DFT results

Within r2SCAN+rVV10, a surface O atom (bonded to 2 Zr, and to Si of the adsorbate; 0.1 Å below the adsorbate-free surface's top heavy atom) beside the adsorbed product of the step O-H* + SiH(NMe2)3 → O-SiH(NMe2)2* + HNMe2 on hydroxylated monoclinic ZrO2(-111), with 4.5 bridging OH per nm² (coverage 0.75 per nm²) (remark: the product may have lower forms) is found to have a shortest O-Zr bond distance of 2.16 angstrom, a longest O–Zr bond length of 2.68 angstrom and a length of the O-Si bond to the adsorbed species of 1.60 angstrom.